DFT results

B on C's site in 4H-SiC (space group P63mc) (4H polytype, quasi-cubic (k) C site, neutral, 1 unpaired electron, 1e20 defects/cm³, 300 K, relaxation-time approximation) was studied in HSE06 (partly with r²SCAN force constants) + T-matrix and Boltzmann transport (remark: the same calculation in r2SCAN missed its lab check; leaves out scattering by the defect's spin or reorientation; rough, as its electronic state depends on the k-points; the force constants are rough), where its phonon frequency at 50% cumulative lattice thermal conductivity equals 2.7 THz and its mean free path below which phonons carry 50% of the heat equals 1000 nm.
amorphous InGaZnO4 cooled from the melt at 3 K/ps (defect-free, melt-quenched sample 4) was studied in LAK ΔSCF on r²SCAN geometries (remark: such values missed their lab check; a learned potential made the glass), where its offset of the average oxygen 1s minus indium 3d binding-energy difference from the crystalline In2O3 value equals 0.18 eV, its change in mean [BE(O 1s) − BE(Ga 2p)] vs. crystalline β-Ga2O3 equals -0.21 eV and its offset of the average oxygen 1s minus zinc 2p binding-energy difference from the crystalline ZnO value equals -0.39 eV.
the gas-phase ligand exchange ScCl3 + SiH2I2 → ScCl2I + SiH2ClI was studied in PBE0-D3(BJ)//ωB97X-D3(BJ) (remark: not checked against measurements), where its enthalpy change of the reaction at 298 K equals -0.7 kJ/mol.
Within optB88-vdW//r²SCAN+rVV10, the reaction C6H6N* + H2 → aniline + H* at a full inhibitor layer of aniline (bound by aniline → C6H6N* + ½ H2; 5.4 per nm²) on clean Cu(111) (lateral cell area: 1.48 nm²) (remark: r2SCAN+rVV10 missed its lab check on layers' densities and losses; a higher saddle may lie on the way) is found to have an apparent activation energy relative to the separated reactants of 0.62 eV and a maximum barrier from a local minimum on the reaction path of 0.39 eV.
A titanium substitutional on gallium (TiGa) in zincblende GaSb (growth conditions chosen to minimise the dopant's formation energy, chemical potentials of -1.04 eV (Ti) and -0.25 eV (Ga) referenced to the elements) was studied in r²SCAN+rVV10 with HSE06 band edges (remark: an unsure finite-size correction; the defect may not keep this charge in a larger cell; not checked against measurements), where its defect formation energy of the -2 charge state for EF at the valence band edge equals 4.06 eV.
Within hybrid DFT (HSE06), nitrogen at an interstitial site (N_{i}) in baddeleyite (ZrO2) (charge -2, spin 1/2, about C1 symmetry, nucleus: Zr with 7 O at 2.08 to 2.40 Å and 1 N at 2.12 Å, 2.12 Å from the atom with the most spin) (remark: this charge is never the stable one) is found to have a quadrupole interaction constant eQV_zz/h for zirconium-91 of 31.3 MHz, an asymmetry of the EFG tensor of 0.28, a Voronoi spin population of the atom of -0.018 electrons, a s-projected spin magnetization within the atom's PAW sphere of -0.003 electrons, a site-projected net spin of p character (PAW sphere) of -0.001 electrons and a Nd↑ − Nd↓ in the atom's PAW sphere of -0.016 electrons.
Molybdenum at an interstitial site (Mo_{i}) in tausonite (SrTiO3) was studied in DD-RSH-CAM, where its shortest Mo–O bond length, q = +6 equals 1.74 angstrom, its shortest Mo–O bond length, q = +5 equals 1.82 angstrom, its shortest Mo–O bond length, q = +4 equals 1.90 angstrom, its shortest Mo–O bond length, q = +2 equals 2.04 angstrom, its shortest Mo–O bond length, q = +1 equals 2.08 angstrom and its shortest Mo–O bond length, q = 0 equals 2.10 angstrom.
Within r²SCAN-D4//ωB97X-D3(BJ), gaseous SiI (name: iodosilylidyne radical) is found to have an ionization energy (adiabatic) of 7.35 eV.
Within hybrid DFT (HSE06), N on O's site in amorphous In-Ga-Zn oxide (In:Ga:Zn = 1:4:1) (at an O site originally bonded to Zn at 1.96 Å, Zn at 1.98 Å, Ga at 2.02 Å, In at 2.17 Å, Fermi level at the conduction band minimum, against ½N2 and ½O2) (remark: a learned potential made the glass; not checked against measurements, and a related check on crystals missed; one site in one model) is found to have an energy required to form the defect in charge state -1 of 3.54 eV.
Within r²SCAN+rVV10, atomic sulfur on the ruthenium (0001) surface with all fcc hollow sites occupied by hydrogen (coverage of 0.99 × 10¹⁴ cm⁻²) is found to have a deformation energy of the surface of 1.24 eV, an interaction energy between the distorted adsorbate and distorted surface of -5.58 eV, a nonlocal dispersion contribution to the adsorption energy of -0.21 eV, a ΔZPVE upon adsorption of 0.05 eV and a highest normal-mode wavenumber of the adsorbate in the harmonic approximation of 394 cm⁻¹.
Within rev-vdW-DF2, a stack of α-In2Se3-type In2S3 (fourfold side down), α-In2Se3-type In2S3 (fourfold side up) and α-In2Se3-type In2S3 (fourfold side down) (bottom to top) in AbBcA BaCcB CaAbC stacking (registry given bottom first, anions in caps) (remark: not checked against measurements) is found to have an interlayer distance between the facing atomic planes of layers 1 and 2 from the bottom of 2.891 angstrom and an interlayer distance between the facing atomic planes of layers 2 and 3 from the bottom of 2.957 angstrom.
an isolated neutral Ru–Ba atom pair (energy: CM frame, scattering: classical, potential: repulsive part, state: lowest found) was studied in scalar-relativistic CCSD(T) (remark: not checked against measurements), where its transport cross-section σtr at E = 100 eV equals 5.19 Å² and its transport cross-section σtr at E = 300 eV equals 3.49 Å².
N on O's site in amorphous Ga2O3 (at an O site originally bonded to Ga at 1.81 Å, Ga at 1.89 Å, Ga at 1.90 Å) was studied in DFT (r2SCAN) (remark: a learned potential made the glass; not checked against measurements, and a related check on crystals missed; the RPA puts such levels lower in energy; one site in one model), where its (+/−) charge transition level below the CBM equals 1.15 eV.
Within ωB97M-V//r²SCAN+rVV10, AlMe2Cl adsorbed on amorphous Al2O3 with 7.2 F per nm² (molecular adsorption, coverage 0.90 nm⁻²) (remark: not checked against measurements; one small patch, and a learned potential made the glass; counts from the monomer, though the vapour can be largely dimers; the surface is metastable, as it has a lower form; a bond of the surface opens) is found to have an adsorption energy (negative if bound) of -1.96 eV.
wz-AlN with a cation-site B concentration of 8.33% (cell relaxed to zero stress, single Al44B4N48 SQS, all units switched together via the layered hexagonal phase) was studied in r²SCAN+rVV10, where its V/N_cation at the transition state equals 19.03 Å³, its c/a (TS) equals 1.338 and its calculated band gap Eg (at the transition state) equals 3.68 eV.
Within r²SCAN + SOC, LaIrGe (space group I41md) (r2SCAN structure) is found to have a ρ₀λ product along a (constant mean free path approximation) of 32.7 ×10⁻¹⁶ Ω m², a resistivity–mean free path product for transport along c, constant-λ approximation of 39.5 ×10⁻¹⁶ Ω m² and a product of bulk resistivity and electron mean free path ρ0λ (constant λ, conductivity averaged over directions) of 34.7 ×10⁻¹⁶ Ω m².
Within harmonic transition-state theory on r²SCAN+rVV10//rev-vdW-DF2, the reaction Al(acac)(CH3)* → Al(acac)* + CH3* on Al-terminated θ-CuAl2(001) precovered with 10.9 O per nm² (1.46 nm² cell, acac: acetylacetonate) (remark: the same calculation in rev-vdW-DF2 missed its lab check on clean surfaces' barriers; the surface itself rearranges; the layer rearranges into a lower form than its reference; the layer has a lower arrangement that the search missed; the barrier may be too high, as the path starts above the reactants' lowest state; counts from the reactant's rearranged layer; the top may be too high, as its layer is in a higher form than the reactant's; may include a further rebuilding of the surface; the path may rise further; only an estimate, as no saddle converged) is found to have a lg(k_fwd/s⁻¹) at 200 °C of -4.8, a lg(k_fwd/s⁻¹) at 300 °C of -2.3 and a lg(k_fwd/s⁻¹) at 400 °C of -0.5.
NaTl-type LiIn (r2SCAN-optimized geometry) was studied in DFT (r2SCAN) (remark: the lattice has imaginary phonons at 295 K in one or more functionals), where its Sharvin conductance per unit area through the (001) plane equals 0.156 ×10¹⁵ S/m², its Sharvin conductance per unit area through the (110) plane equals 0.156 ×10¹⁵ S/m² and its Sharvin conductance per unit area through the (111) plane equals 0.154 ×10¹⁵ S/m².
A magnesium-site vacancy (VMg) in B1 MgO (charge +1, spin 3/2, about C2v symmetry, nucleus: O with 5 Mg at 2.05 to 2.09 Å, 3.03 Å from the atom with the most spin, mean of 2 alike) was studied in PBEsol on HSE06 geometries (remark: HSE06, which gave the structure, may spread the hole too far), where its isotropic part of the ¹⁷O hyperfine tensor equals -2.77 MHz, its electron–nuclear dipolar coupling constant T for ¹⁷O (A∥ = A_iso + 2T) equals -6.00 MHz, its oxygen-17 quadrupole coupling constant (QCC) equals -1.44 MHz and its Voronoi spin population of the atom equals 0.187 electrons.
Within DFT (LDA), wz-GaN with a cation-site Nd concentration of 8.33% (fully relaxed, single Ga44Nd4N48 SQS) (remark: not checked against measurements) is found to have a squared thickness-mode coupling factor k_t² of 2.9 %.
An O atom (neighbours Ga at 1.97 Å (which has 5 O), In at 2.13 Å (6 O), In at 2.19 Å (6 O); 2.42 Å from the defect) at interstitial H (charge -1; as H on metal; nearest metals Ga at 1.6 Å, Ga at 2.0 Å, Ga at 2.8 Å, In at 3.2 Å and In at 3.2 Å) in amorphous In-Ga mixed oxide with a molar In-to-Ga ratio of 1:1 was studied in DFT (r2SCAN) (remark: not checked against measurements; a learned potential made the glass; usually not the lowest form at this charge; without the cell's charged background, about 0.2 eV higher per unit of positive charge; with the core hole its sign may differ), where its initial-state ΔBE(O 1s) vs. the O mean in the defect-free film equals -0.16 eV and its change in the atom's initial-state O 1s binding energy on introducing the defect equals -0.56 eV.
Within HSE06-D3(BJ)//r²SCAN+rVV10, the etch step (*O)2Si(OH)2 + HF(g) → (*O)2SiF(OH) + H2O(g) (HF replacing OH, with a neighbouring group of the surface as the proton's relay) on α-quartz SiO2(0001) with 9.7 geminal silanols per nm² (1.44 nm² cell) (remark: not checked against measurements) is found to have an adsorption energy before reaction (negative if bound) of -0.55 eV, an E_rxn, isolated reactants to isolated products of -0.07 eV, an E(adsorbed products) − E(separated reactants) of -0.37 eV and a desorption energy of the volatile product of 0.31 eV.
Within PBEsol ΔSCF on HSE06 geometries, an O atom (bonded to 1 Zn at 2.05 Å and 3 In at 2.05 to 2.13 Å; 3.8 Å into the amorphous In3GaZn2O8 from the interface) in a stack of amorphous HfO2 on amorphous In3GaZn2O8 (remark: atoms' shifts narrowly missed their lab check; one small model of the interface) is found to have an O 1s XPS peak shift towards higher binding energy from the average position inside the amorphous In3GaZn2O8 of -0.42 eV, an O 1s XPS shift (initial-state part, referenced to the average peak position inside the amorphous In3GaZn2O8 film) of -0.40 eV and a core-hole screening contribution to the O 1s shift with respect to the average line in the interior of the amorphous In3GaZn2O8 of -0.02 eV.
Within r²SCAN+rVV10, polar orthorhombic (Pca21) ZrO2 with La on 6.25% of the cation sites and compensating vacancies on 1.56% of the O sites, with the dopants filling adjacent cation planes in turn, normal to the polar phase's c axis (stress-free, Zr30La2O63 cell, uniform polarization reversal with oxygen crossing the cation planes, through Pbcm) (remark: this method missed its lab check; real films switch at far lower fields) is found to have an intrinsic switching field from the maximum slope of the energy path, forward of 12.7 MV/cm and an intrinsic coercive field for backward switching, from the steepest slope of the energy path of 13.3 MV/cm.